DFT results

* GaAs with Be impurities at 10^19.55 cm⁻³, grown at 900 °C under conditions corresponding to 0.5 on a scale from anion-poor (0) to anion-rich (1): VASP (PBEsol with hybrid band edges) log10 p (cm^-3) 19.55, log10 of the compensating charge density in cm⁻³ 16.55, log₁₀ solid solubility (cm⁻³) 20.20, supersaturation of the dopant -0.289 eV
* LuY₂Pt intermetallic in Pnma, orthorhombic: r²SCAN (remark: the magnetic order is undecided) magnetic moment per atom 0.28 μB/atom